Q: What does DFT (r2SCAN) give for MnVS4 in Cmmm (remark: doubtful: it includes the strain energy of another functional's geometry)?
A: The ΔE_f is -0.65 eV/atom.

Task: estimate the PET-MAD-S 1.6 (machine-learned potential) result for IrPS in Pmn21, No. 31.
Answer: ΔE_f -0.84 eV/atom

Task: estimate the r2SCAN+D4 result for BaCu in P63/mmc, No. 194 (remark: doubtful: it includes the strain energy of another functional's geometry).
Answer: ΔE_f 0.03 eV/atom

Q: What does DFT (LDA) give for SnZnSe2 in P-6m2?
A: The ΔE_f is -0.27 eV/atom.

Task: estimate the DFT-PBEsol result for NbCrSi in P3m1, No. 156.
Answer: ΔE_f 0.17 eV/atom

Task: estimate the WC result for scandium orthoaluminate (ScAlO3) in R-3, No. 148.
Answer: ΔE_f -3.41 eV/atom

Task: estimate the RPBE result for Pb2TiSnO6 in P4mm (remark: doubtful: it includes the strain energy of another functional's geometry).
Answer: ΔE_f -1.65 eV/atom

Q: What does DFT-PBEsol give for antiperovskite Sr3SnO in Pm-3m?
A: The ΔE_f is -1.57 eV/atom.

Task: estimate the MS2 result for KBa2Nb3O9 in P-3m1 (remark: doubtful: it includes the strain energy of another functional's geometry).
Answer: ΔE_f -2.96 eV/atom

Task: estimate the PET-MAD-S 1.6 (machine-learned potential) result for Zr2Si3C3Sn2 in P3m1 (remark: doubtful: it includes the strain energy of another functional's geometry).
Answer: ΔE_f 0.29 eV/atom

Task: estimate the PET-MAD-S 1.6 (machine-learned potential) result for Cu3Au-type Pt3In.
Answer: ΔE_f -0.44 eV/atom

Task: estimate the PET-OMAD-S (machine-learned potential) result for In2Ga2Al3As7 in I-4m2.
Answer: ΔE_f -0.32 eV/atom